{"compound": "a-ZrO2 on a-Al2O3", "system": "Zr atom (bonded to 1 H at 1.97 Å and 6 O at 2.04 to 2.25 Å; bonded to the added H; 2.9 Å into the amorphous ZrO2 from the interface) at interstitial H (charge -1; 2.0 Å into the amorphous ZrO2 from the interface) in a stack", "method": "PBEsol ΔSCF on HSE06 geometries", "remark": "atoms' shifts narrowly missed their lab check; one small model of the interface", "core-level Zr 3d binding-energy shift (relative to the same atom without the defect) [eV]": -0.25, "initial-state part of the Zr 3d shift (relative to the same atom without the defect) [eV]": -0.10, "final-state (screening) part of the Zr 3d shift (relative to the same atom without the defect) [eV]": -0.15}
{"compound": "interface model of orthorhombic Hf0.5Zr0.5O2(100) on a-SiO2", "system": "Zr atom (bonded to 6 O at 1.98 to 2.41 Å; 7.3 Å from the defect's centre; 1.5 Å into the orthorhombic Hf0.5Zr0.5O2 from the interface) at an O vacancy with added H (charge +3; 1.4 Å into the amorphous SiO2 from the interface) in a stack", "method": "r2SCAN ΔSCF on HSE06 geometries", "remark": "atoms' shifts narrowly missed their lab check; one small model of the interface; the alloy is an ordered stand-in; includes a wider rearrangement of the stack; atoms move off their sites; the passivant doesn't stay bonded at the defect", "core-level Zr 3d binding-energy shift (relative to the mean line inside the orthorhombic Hf0.5Zr0.5O2 without the defect) [eV]": 0.88}
{"compound": "zircon-type ZrSiO4", "system": "defect pair of a vacancy on the zirconium sublattice and the hydrogen interstitial, charge -1, atom: Zr with 7 O at 1.98 to 2.24 Å, 3.6 Å from the defect", "method": "HSE06 ΔSCF on r2SCAN geometries", "remark": "such values missed their lab check, which had only other elements", "core-level Zr 3d binding-energy shift (relative to the perfect crystal) [eV]": -0.47}
{"compound": "HfZrO4", "space_group": "#7", "system": "defect pair of carbon incorporated on the oxygen sublattice and lanthanum incorporated on the hafnium sublattice, polar orthorhombic phase, Hf and Zr in alternate (001) planes, charge +1, on the O site with 2 Hf at 2.12 to 2.24 Å and 2 Zr at 2.15 to 2.26 Å, atom: Zr with 6 O at 2.04 to 2.22 Å and 1 C at 2.36 Å, 2.4 Å from the defect", "method": "PBEsol ΔSCF on r2SCAN geometries", "remark": "such values missed their lab check, which had only other elements", "core-level Zr 3d binding-energy shift (relative to the perfect crystal) [eV]": -0.46}
{"compound": "orthorhombic Hf0.5Zr0.5O2 sandwiched between two TiN(111) electrodes", "system": "Zr atom (bonded to 4 O at 2.08 to 2.35 Å and 1 Ti at 3.72 Å; 1.9 Å from the defect's centre; 2.8 Å into the orthorhombic Hf0.5Zr0.5O2 from the electrode's outer plane that the polarization points towards) at an O vacancy (4.4 Å into the orthorhombic Hf0.5Zr0.5O2 from the electrode's outer plane that the polarization points towards) in a stack", "method": "LAK ΔSCF on r2SCAN geometries", "remark": "atoms' shifts narrowly missed their lab check; one small model of the interface; the stack's own moments are left out; without the defect, a final state screened by an electron from the metal, up to 1 eV under the poorly screened one; a final state screened by an electron from the metal, up to 1 eV under the poorly screened one", "core-level Zr 3d binding-energy shift (relative to the same atom without the defect) [eV]": -0.35}
{"compound": "cubic Y2O3", "space_group": "Ia-3", "system": "Al on Y's site next to Zr on Y's site, charge +1, on the Y site with 6 O at 2.28 Å and the Y site with 6 O at 2.25 to 2.33 Å, atom: Zr with 6 O at 2.02 to 2.21 Å, part of the defect", "method": "HSE06 ΔSCF on r2SCAN geometries", "remark": "such values missed their lab check, which had only other elements", "core-level Zr 3d binding-energy shift (relative to Zr on Y's site at charge +1) [eV]": -0.45}